First-principles data

SiClCH2CHCH2* → CH2CHCH2* + SiCl* on the Ni/Si-terminated NiSi(010) surface (b < a < c) by RPBE//rev-vdW-DF2 => activation barrier from the adsorbed reactant 0.94 eV
gas-phase formation of TaBr<sub>2</sub>I<sub>3</sub> and HBr from TaBr<sub>3</sub>I<sub>2</sub> and HI by protonolysis by CCSD(T)//ωB97X-D3(BJ) (remark: the same calculation in ωB97M-V missed its lab check on activation energies; its basis overbinds saddles with such heavy atoms, so the barrier is probably too low) => activation enthalpy at 298 K (from separated reactants, singlet path) 13.7 kJ/mol
α-AlF3(01-12) at its sixfold site, reaction Al(CO)2* + 3 F* → Al vacancy + AlF3(CO)2(g) at a top Al atom (originally bonded to 6 F), 1.92 nm² cell by HSE06-D3(BJ)//r²SCAN+rVV10 (remark: not checked against measurements; a state may be metastable) => desorption energy of the etch product 2.57 eV
a-In-Zn-O (cation ratio In:Zn = 1:3), O atom (bonded to 1 In and 3 Zn; 3.11 Å from the defect) at interstitial H (charge -1; as H on metal; nearest metals In at 1.8 Å, Zn at 2.5 Å, Zn at 2.6 Å, Zn at 2.7 Å and Zn at 3.2 Å) by HSE06 on r²SCAN geometries (remark: such values missed their lab check; a learned potential made the glass; usually not the lowest form at this charge) => quadrupole coupling C_Q of ¹⁷O -1.82 MHz
a-Ga-Zn-O (cation ratio Ga:Zn = 2:1), Ga atom (bonded to 5 O at 1.87 to 2.16 Å), pristine, quenched model 8 by LAK on r²SCAN geometries (remark: such values missed their lab check; a learned potential made the glass) => quadrupole coupling C_Q of ⁷¹Ga -3.4 MHz
Ru(chd)(CO)3 adsorbed on Ru(10-15), chd: 1,3-cyclohexadiene by RPBE//rev-vdW-DF2 (remark: the same calculation in rev-vdW-DF2 missed its lab check on binding energies; some starts fell apart, so it may be short-lived) => harmonic free energy of adsorption at 10 Pa (200 °C) -0.44 eV, harmonic free energy of adsorption at 10 Pa (300 °C) -0.12 eV, harmonic free energy of adsorption at 10 Pa (400 °C) 0.19 eV
wurtzite Al<sub>0.67</sub>Sc<sub>0.33</sub>N(0001) film sandwiched between Ti-terminated TiN(111) electrodes under short-circuit conditions, 8 cation planes thick, ordered alloy with zigzag chains of the rarer cation, rock-salt TiN strained to fit the film, abrupt single-domain model, polarized from bottom to top, with one N moved from the film's outermost layer into the electrode at the bottom interface, one per 55 Å², neutral cell, planes counted from the interface that the polarization points away from by r²SCAN+rVV10 (remark: not checked against measurements; the electrode is strained by up to 5.6%) => out-of-plane polar cation-anion offset in cation plane 7 0.53 Å, out-of-plane polar cation-anion offset in cation plane 8 0.57 Å
Mo3Si (Pm-3n), Cr3Si-type structure, in tension along [100], other stresses relaxed by r2SCAN (remark: past the first instability in r2SCAN) => true tensile stress (at 20% tensile strain) 38.2 GPa, true tensile stress (at 22.5% tensile strain) 39.0 GPa, true tensile stress (at 25% tensile strain) 39.6 GPa, true tensile stress (at 27.5% tensile strain) 39.8 GPa, true tensile stress (at 30% tensile strain) 39.9 GPa, true tensile stress (at 32.5% tensile strain) 39.9 GPa
wurtzite aluminum nitride (P6<sub>3</sub>mc, hexagonal), boron at the aluminum position paired with carbon at the nitrogen position (B<sub>Al</sub>–C<sub>N</sub>), charge +2, spin 1/2, about Cs symmetry, nucleus: C with 1 N at 1.53 Å, 1 B at 1.54 Å and 2 Al at 2.33 Å, part of the defect and with the most spin by HSE06 => principal ¹³C hyperfine value (smallest in size) 9.46 MHz, principal ¹³C hyperfine value (middle in size) 11.6 MHz, principal ¹³C hyperfine value (largest in size) 189 MHz, core-polarization part of the isotropic ¹³C hyperfine coupling -68.7 MHz
Sc(Me-amd)Cp2 adsorbed on Al/Sc-terminated Al3Sc(111) precovered with 2.0 Me-amd per nm², 2.03 nm² cell, Me-amd: N,N'-dimethylacetamidinate by RPBE//rev-vdW-DF2 (remark: the same calculation in rev-vdW-DF2 missed its lab check on clean surfaces) => adsorption energy (negative if bound) 0.63 eV
alpha-gallium nitride, magnesium at the gallium position paired with zinc at the gallium position (Mg<sub>Ga</sub>–Zn<sub>Ga</sub>), spin magnetic moments of 1 and 0 μB in charge states -1 and -2, respectively by r2SCAN (remark: the pair isn't bound at some charges; such values missed their lab check) => emission width at 0 K (electron capture at charge -1) 0.34 eV, emission width at 0 K (hole capture at charge -2) 0.29 eV
Cl on N's site beside a vacancy of N in free-standing monolayer h-BN by rev-vdW-DF2 (remark: such values missed their lab check) => transition level above valence band (+2/+1) -2.08 eV, transition level relative to the vacuum level (+2/+1) -8.05 eV, transition level above valence band (+1/0) 0.64 eV, transition level relative to the vacuum level (+1/0) -5.33 eV, transition level above valence band (0/-1) 2.80 eV, transition level relative to the vacuum level (0/-1) -3.17 eV